Compound  Symmetry  Theory  Result
monoclinic CaGa<sub>2</sub>O<sub>4</sub>  -  HSE06  calculated smallest valence-to-conduction band separation at the same k-point 4.88 eV; calculated band gap including spin-orbit coupling 4.88 eV
F6 Fe2 Mn1  P4<sub>2</sub>/mnm, #136  r2SCAN+U shifted to the HSE06 gap  refractive index n (λ → ∞) 1.54; electronic contribution to the dielectric constant 2.36; RI at 589 nm 1.55; long-wavelength birefringence 0.009; optical birefringence at 589 nm 0.009; Abbe no. 55
C2 O6 V1  P2<sub>1</sub>/c, #14  r2SCAN+U  m<sub>e</sub>* (DOS) 1.8 mₑ; effective density of states in the conduction band at room temperature 6.1e+19 per cm³; CB1–CB2 separation within the CBM spin channel 0.00 eV; separation between the spin-up and spin-down conduction band minima 0.70 eV; hole mass 5.5 mₑ; hole DOS effective mass 5.2 mₑ
Fe1 K2 O6 Pt2  C2/m, #12  r2SCAN+U  effective mass m<sub>n</sub>* for electrons 16° away from [10−1] 1.3 mₑ; b-axis electron effective mass 1.6 mₑ; effective mass m<sub>n</sub>* for electrons 9° away from [101] 5.8 mₑ